First-principles data

## InFe2Ti3 (P4/mmm, tetragonal)
r²SCAN + SOC results
magnetocrystalline anisotropy constant: -0.0054 MJ/m³
E_MCA: -0.0016 meV per magnetic atom

## vaterite-type yttrium borate (C2/c, monoclinic), p-type transport
HSE06 + SOC results
(S²σ/τ)_max at T = 900 K: 28 ×10¹⁰ W/(m K² s)

## Pnma Bi2S3(100) on Pnma GdGaO3(001)
r²SCAN+rVV10 with HSE06 band edges results
remark: 4f levels left out
conduction-band offset (Bi2S3 minus GdGaO3): -2.98 eV

## ZnAuY2 (P4/mmm, tetragonal)
r2SCAN results
EFG tensor eigenvalue V_zz for Au: 11.3 ×10²¹ V/m²
electric field gradient asymmetry η at the gold nucleus: 0.00
unsigned quadrupole coupling constant (QCC) of Au: 149 MHz
max. NQR freq. (Au): 74.6 MHz